Simulation summary

We ran HSE on NiGa2VO6 (C2/c) and found that its calculated VBM–CBM gap is 3.14 eV.
We ran r²SCAN on Ru2VGa (P4/mmm) and found that its lightness (L*) is 82, its color coordinate a* is -1, its CIELAB yellow-blue coordinate b* is -2 and its C* value in CIELAB color space is 2.
When C28H22Cd3O20P4 (P-1) is calculated with r2SCAN+rVV10, the occupation n_3p per P atom is 1.3, the occupied P 3p band centre relative to the VBM is -5.54 eV, the occupation n_2p per O atom is 4.9 and the occupied O 2p band centre relative to the VBM is -3.27 eV.
When RbSe2IO8 (C2/m) is calculated with HSE, the calculated minimum direct band gap is 3.76 eV, the calculated band gap with SOC is 3.60 eV and the calculated Eg^dir (with SOC) is 3.79 eV.
We ran r2SCAN+rVV10 on C2H8I2N4S2 (No. 15) and found that its me* is 4.70 m_0.
We ran r²SCAN on CuAl5Se8 (No. 111) and found that its formation enthalpy is -0.93 eV/atom.
We ran r2SCAN+rVV10 on Rb6MgBr8 (No. 225) and found that its Vzz(Rb) is 3.45 ×10²¹ V/m², its electric field gradient asymmetry η at the rubidium nucleus is 0.62, its Rb quadrupolar coupling magnitude is 11.1 MHz, its highest Rb NQR frequency is 5.92 MHz and its Vzz(Mg) is 0.00 ×10²¹ V/m².
When NaLiS (Pnma) is calculated with r²SCAN, the effective electron mass in the c direction is 0.33 m_0, the a-axis electron effective mass is 0.35 m_0 and the electron effective mass along the b axis is 0.36 m_0.
We ran r2SCAN+rVV10 on Rb2LaThS4 (No. 10) and found that its density of states at the Fermi energy including spin-orbit interaction is 0.52 per eV per atom.
We ran r2SCAN+U on BiMnRuO6 (P42nm) and found that its Bi 6s partial density of states at the Fermi level per eV per Bi atom is 0.065, its Bi 6p partial density of states at the Fermi level per eV per Bi atom is 0.005, its Mn 3d partial density of states at the Fermi level per eV per Mn atom is 0.10, its Ru 4d partial density of states at the Fermi level per eV per Ru atom is 0.085 and its O 2p partial density of states at the Fermi level per eV per O atom is 0.047.
We ran r²SCAN on HfTi4N6 (No. 63) and found that its elastic stiffness C44 is 142 GPa, its elastic stiffness C55 is 156 GPa and its elastic stiffness C66 is 206 GPa.
When Gd3Mg3AuTl2 (P-62m) is calculated with r²SCAN, the ρλ along the worst axis is 64.6 ×10⁻¹⁶ Ω m².
When CuZnF4 (No. 15) is calculated with r2SCAN+U, the occupation n_3d per Cu atom is 9.1, the occupied Cu 3d band centre relative to the VBM is -2.49 eV, the occupation n_3d per Zn atom is 10, the occupied Zn 3d band centre relative to the VBM is -2.98 eV, the occupation n_2p per F atom is 5.7 and the occupied F 2p band centre relative to the VBM is -2.74 eV.
We ran r²SCAN on Ta4MnNi (No. 97) and found that its magnetic moment per atom is 0.23 μB/atom.
When UP2O7 (P1) is calculated with r2SCAN+U, the calculated minimum direct band gap is 1.90 eV and the calculated band gap with SOC is 1.73 eV.
We ran r²SCAN on TiTa2B4 (No. 71) and found that its modulus of rigidity (G) is 238 GPa, its Young's modulus E is 560 GPa, its Poisson's coefficient ν is 0.17, its volumetric mass density is 10.7 g/cm³, its K is 286 GPa and its elastic anisotropy (universal index) is 0.10.